Computed values

[GFN1-xTB (tight binding)] ordered Ga₀.₈Al₀.₂As [Imm2, No. 44] (remark: without LO-TO splitting): highest optical phonon frequency at Γ = 325 cm^-1